1. ScGa2AlN4 in P-42m: PBEsol lowest ω_opt(Γ) (< 0 if imaginary) 181.0 cm-1
2. MoW3Te8 in Imm2: rev-vdW-DF2 lowest ω_opt(Γ) (< 0 if imaginary) 18.85 cm-1
3. GaAl3O6 in R3: PBEsol lowest ω_opt(Γ) (< 0 if imaginary) 213.6 cm-1, mean high-frequency relative permittivity 3.519, polarization-averaged long-wavelength refractive index 1.876, extraordinary minus ordinary refractive index -0.017
4. In3GaSe2S2 in P3m1: PET-MAD-S 1.6+D3(BJ) (machine-learned potential) lowest ω_opt(Γ) (< 0 if imaginary) 20.25 cm-1